DFT results

crystal  symmetry  functional  result
cubic BaCo4GeO7  No. 216  r2SCAN+U  highest magnetic moment on any atom 2.35 μ_B; saturation magnetization 0.00 T; lowest energy among non-FM spin configurations, referenced to FM -113 meV per magnetic atom
tetragonal Lu2MoO6  No. 121  HSE06  theoretical minimum direct band gap 5.11 eV
rhombohedral Pb2PoBr2  No. 166  rev-vdW-DF2  theoretical isolated monolayer bandgap 1.50 eV
perovskite potassium vanadium trifluoride  -  PBE0  formation energy from the elements -3.17 eV atom⁻¹